Calculated properties

VHfCN in R3m, -0.5% biaxial strain in the (0001) plane
functional: SevenNet-l3i5 (machine-learned potential)
cell volume per atom: 10.4 Å³/atom

Pt2InAs (platinum indium arsenide) in Pmn21
functional: r2SCAN
electronic density of states near the Fermi level (within about 0.2 eV): 0.276 states/eV per atom

CdI2-type MgBr2
functional: PBE+D3(BJ)
theoretical density: 3.864 g cm⁻³
mean nearest-neighbor separation: 2.673 Å
a-axis lattice constant: 3.818 Å
c-axis lattice parameter: 6.267 Å
average Br-site bond length (3 nearest neighbors): 2.673 Å
expt.: density = 3720 kg/m³, or 3.72 g/cm³ (298 K), a = 3.822, c = 6.269 Å (hexagonal)

MoSeTe in P63mc
functional: r2SCAN
CBM effective mass: 0.50 mₑ

Co3NiSi8 (cobalt nickel silicide) in Cmmm
functional: PBE
electronic density of states near the Fermi level (within about 0.4 eV): 0.258 states/eV per atom

PtAl2 in I4/mmm, -1% biaxial strain in the (001) plane
functional: r2SCAN
remark: without LO-TO splitting
highest Γ-point phonon frequency: 441 cm⁻¹

BaFBr in P4/nmm, on the lattice of BaFCl
functional: LDA
hole conductivity effective mass (directional harmonic mean): 0.914 mₑ

wurtzite ZnTe
functional: PBEsol
remark: doubtful
ε_∞ (isotropic average): 8.793
expt.: ZnTe (F-43m): electronic permittivity = 7.4

NbVO5 (niobium vanadium oxide) in Cm, -3.6% biaxial strain parallel to (001)
functional: PET-MAD-S 1.6 (machine-learned potential)
energy relative to the unstrained structure: 28.68 meV/atom
average of the two in-plane principal stresses (tension taken as positive): -8.750 GPa

La2Ni2I (lanthanum nickel iodide) in P-6m2, -2.25% biaxial strain parallel to (11-20)
functional: PBEsol
cell volume per atom: 24.4 Å³/atom

Pb2ZrSnO6 (lead zirconium tin oxide) in I4mm
functional: SevenNet-0 (machine-learned potential)
cell volume per atom: 14.6 Å³/atom

HfTi2Fe intermetallic in P4/mmm
functional: LDA
a-axis lattice constant: 2.956 Å
c-axis lattice parameter: 6.864 Å
theoretical density: 9.140 g cm⁻³
mean nearest-neighbor separation: 2.618 Å

SrPbZr2O6 in P4/mmm
functional: PBE
remark: doubtful
hole conductivity effective mass (directional harmonic mean): 1.532 mₑ

NaInI2O6 in Pc, +1.5% biaxial strain in the (001) plane, other dimensions held
functional: HSE06@PBE
calculated direct band gap: 1.804 eV

rutile WO2 in P42/mnm, +1.6% biaxial strain in (001), no Poisson relaxation
functional: PBE
electronic density of states near the Fermi level (within about 0.2 eV): 0.308 states/eV per atom
energy relative to the unstrained structure: 13.19 meV/atom
average of the two in-plane principal stresses (tension taken as positive): 11.18 GPa

Mo3InSe3 (molybdenum indium selenide) in P63/m
functional: PET-OMat-S (machine-learned potential)
cell volume per atom: 23.0 Å³/atom

TiMo3 intermetallic in Pm-3n
functional: PBEsol
a-axis lattice constant: 4.988 Å
theoretical density: 8.985 g cm⁻³
mean nearest-neighbor separation: 2.568 Å

SrCaTi2O6 in Cmcm, -2.25% biaxial strain in the (010) plane
functional: PBEsol
longest Ti bond length in the first coordination shell: 1.972 Å
strain perpendicular to the (010) plane: 2.057 %

NbMo2ReS8 (niobium molybdenum rhenium sulfide), atomically thin sheet, isotropic in-plane strain of +1%
functional: GFN1-xTB (tight binding)
hole conductivity effective mass (directional harmonic mean): 1.792 mₑ
energy relative to the unstrained structure: 1.823 meV/atom
average in-plane stress (tensile positive): 0.953 N/m

TaWAl in P-6m2
functional: r2SCAN
density of states at the Fermi energy: 0.536 states/eV per atom
mean magnitude of the group velocity on the Fermi surface: 5.039 10⁵ m/s

Sc6AlN7 (scandium aluminum nitride) in C2/m
functional: PBEsol
remark: doubtful: the gap is so narrow that the bands may be crossed or inverted
calculated direct band gap: 0.699 eV

Ni3Cu3Sn2 in R-3m
functional: r2SCAN
remark: doubtful: it includes the strain energy of another functional's geometry
enthalpy of formation: -0.01 eV atom⁻¹

TiTaAl6 intermetallic in Cmmm, +3% biaxial strain in (010), no Poisson relaxation
functional: EAM (force field)
energy relative to the unstrained structure: 14.56 meV/atom
average of the two in-plane principal stresses (tension taken as positive): 3.399 GPa

CoNi3Ge2Si2 in Pm
functional: PET-OMat-S (machine-learned potential)
remark: without LO-TO splitting
highest Γ-point phonon frequency: 393 cm⁻¹